{"formula": "K8HC13O(OH)7", "sg": "P-1", "xc": "r²SCAN+rVV10", "cell volume per atom [A^3/atom]": 12.4}
{"formula": "rhombohedral MgAl4As4S", "sg": "R3m", "xc": "r2SCAN", "cell volume per atom [A^3/atom]": 22.9}